At the HISS level, Au3 Ca2 Pd2(001) (space group C2/m) (19.2 Å film) shows a work function of 4.20 eV.

At the r2SCAN+SOC level, the neutral point defect V_Pd (site 2 of 2) in Ca1 In6 Pd6 (space group C2/m) (26-atom cell) shows an electronic density of states near the Fermi level (within about 0.4 eV) of 0.461 states/eV per atom.

According to mBEEF, the point defect As_Te (next to 4 Hg) in Hg4 Se3 Te3 Zn2 (space group Pm) (1 in 6) (remark: doubtful: the moment doesn't fit the electron count, so bands are partly filled on this k-mesh) has a cell spin magnetic moment of 0.629 Bohr magnetons and a largest on-site spin moment of 0.105 Bohr magnetons.

According to WC, Rb1 Sb1(010) (space group P21/c) (10.7 Å film) (remark: doubtful: it includes the strain energy of another functional's geometry) has a surface formation energy of 0.36 J m⁻².

According to r2SCAN, CsCl-type ScZn has a unit cell dimension a of 3.334 Å, a density of 4.944 g/cc, an average distance from each atom to its closest neighbor of 2.887 Å and a minimum interatomic distance of 2.887 Å. In experiments on it, a = 3.35 Å (CsCl type, 298 K).

At the HSE12s+SOC level, In1 Pt1 Zn1(110) (space group F-43m) (8.7 Å film) shows a calculated energy band gap of 0.00 eV.

According to r2SCAN, Br2 Cl4 K1 V2 (space group C2) has an E_f of -1.72 eV per atom.

At the vdW-DF3-opt2 level, Ga1 In5 Y6 (space group Cmmm) shows an electronic density of states near the Fermi level (within about 0.4 eV) of 0.618 states/eV per atom.

At the PBEsol level, the (001) surface of Y2Sc2CSn2 (space group I4/mmm) (15.5 Å film) shows an electron affinity (EA) of 2.79 eV.

According to r2SCAN, Sb substituting for Ta in a sheet of TaSe2 (1 in 12) has a unit cell dimension a of 3.502 Å, an out-of-plane distance between the outermost atoms of 3.445 Å, a doped-site bond distance d_avg, averaged over the 6 nearest neighbours of 2.799 Å and a per-atom area change ΔA/A_0 of 1.952 %.

At the MACE-MPA-0 (machine-learned potential) level, Ti1 V1 Zn4 (space group P4/mmm) shows an elastic stiffness c44 of 95.64 GPa, a Voigt-Reuss-Hill Poisson ratio ν_VRH of 0.310, a polycrystalline longitudinal sound velocity of 4.832 km/s, a shear sound speed (polycrystalline) of 2.537 km/s and a Θ_D (elastic) of 347.5 K.

At the HISS level, a (010) film of Mo1 Nb3 Ru2 (about 13 Å thick ({110} on the underlying cubic axes), with Ir for the outermost Ru) shows a calculated energy band gap of 0.00 eV.

According to vdW-DF, Au5 Cu4 Ge1(101) (space group P4/mmm) (6.1 Å film) has an electronic density of states near the Fermi level (within about 0.2 eV) of 0.344 states/eV per atom.

According to PBEsol, the (010) surface of Li4CuNCl2 (space group Immm) (14.7 Å film) (remark: doubtful: the smearing may have much effect on the result) has an electron affinity (EA) of 1.77 eV.

At the MACE-MPA-0 (machine-learned potential) level, orthorhombic YFeO3(100) (space group Pnma) (8.3 Å film) shows a surface formation energy of 1.14 J m⁻².

At the HSE06 level, orthorhombic BaVS3 shows a largest on-site spin moment of 1.071 Bohr magnetons.

According to PBEsol, Ag12 Au4 Fe1 Mn1 (space group P-1) has a density of 12.37 g/cc, an average distance from each atom to its closest neighbor of 2.787 Å, a unit cell dimension a of 6.499 Å, a lattice constant b of 7.478 Å, a c-axis lattice parameter of 7.478 Å and an average nearest-neighbor distance around Mn (CN = 12) of 2.833 Å.

According to r2SCAN, the neutral point defect Xe_i in As1 La8 Si5 (space group I-4) (28-atom cell) has an electronic density of states near the Fermi level (within about 0.4 eV) of 0.670 states/eV per atom.

At the LDA level, As3 Sr5 (space group P63/mcm) shows an electronic density of states near the Fermi level (within about 0.4 eV) of 0.235 states/eV per atom.

At the HSE06 level, the neutral point defect V_Pd (site 2 of 3) in Ba2 In3 Pd4 Zn1 (space group C222) (30-atom cell) shows an electronic density of states near the Fermi level (within about 0.4 eV) of 0.450 states/eV per atom.

At the PBEsol level, the neutral point defect V_Bi in Bi1 Te1 U1 (space group P4/nmm) (24-atom cell, from the pure elements) (remark: doubtful) shows a ΔE_f of 0.59 eV.

At the PBEsol level, Al8 Hf1 Mn4 Sc1 (space group P4/mmm) shows an electronic density of states near the Fermi level (within about 0.4 eV) of 0.694 states/eV per atom, a DOS spin polarization near E_F of 7.36 %, a largest on-site spin moment of 2.058 Bohr magnetons, a spin-orbit-induced magnetic anisotropy energy (positive for an easy axis) of 0.013 meV per atom, a K_MCA (> 0 for an easy axis) of 0.142 MJ/m³ and an orbital magnetic moment μ_L of the most magnetic species of 0.035 Bohr magnetons.

According to HSE06, Al5 Co2 Cu1 Ru2 (space group P4/mmm) has a calculated energy band gap of 0.00 eV.

At the r2SCAN level, Mo1 Ru6 V1 (space group Amm2) shows an electronic density of states near the Fermi level (within about 0.4 eV) of 1.102 states/eV per atom and an energy of mixing ΔE_mix (reference states: VRu3 and MoRu3, both in space group P63/mmc) of 11.93 meV per atom.